{"compound": "interstitial O in a non-crystalline In-Ga-Zn mixed oxide (In:Ga:Zn = 1:3:2 by moles of metal)", "system": "charge 0, as a peroxide ion, with O bonded to Ga at 1.96 Å, Zn at 2.13 Å, and O bonded to Ga at 1.94 Å, Ga at 2.19 Å", "method": "r2SCAN meta-GGA", "remark": "a learned potential made the glass", "bond distance R_O–O [Å]": 1.480, "maximum harmonic wavenumber ν̃_max of the defect atoms, host held fixed [cm⁻¹]": 887, "avg. Bader charge per atom of that O [e]": -0.71}